Crystal & Space group & System & Theory & Result \\
\hline
MgSrZn (101) & No. 129 & 7.9 Å thick layer & r2SCAN meta-GGA & mean distance to the nearest neighbour 2.921 Å; distance between the film's outermost nuclei 6.837 Å; shortest distance between two atoms 2.689 Å \\
As$_4$In$_6$NP & No. 6 & neutral interstitial As ($\mathrm{As_{i}}$), periodic cell with 24 atoms & HSE06 hybrid DFT & theoretical gap between filled and empty levels 0.000 eV \\
AuPd$_8$Sn$_2$ (010) & No. 71 & 10.8 Å thick layer & DFT (PBEsol) & work function 4.9 eV \\
CrH$_6$Sc$_2$ & No. 225 & Mo-for-Cr substitution (MoCr), sublattice concentration 1/4 & HSE06 hybrid DFT & substitution energy -0.3 eV \\
AsOF & P21/c & P substituting for O, 12.5% P & DFT-LDA & theoretical widest gap near the Fermi level 2.039 eV; theoretical gap between filled and empty levels 0.579 eV \\
Si2CN4 & Pc & Cr substituting for Si, 1 in 8 & HSE06 hybrid DFT & theoretical widest gap near the Fermi level 3.134 eV; theoretical gap between filled and empty levels 3.134 eV; net spin moment of the cell 2 μB \\
Ag$_4$Ga$_3$MgSr$_2$ & No. 115 & neutral Ga vacancy defect (VGa) (4-fold site), 30-atom cell, chemical potentials of the pure elements & DFT (PBEsol) & defect formation energy 1.5 eV \\
Bi$_2$NTi$_6$ (0001) & No. 164 & 9.6 Å thick layer & r2SCAN meta-GGA & work function 3.9 eV \\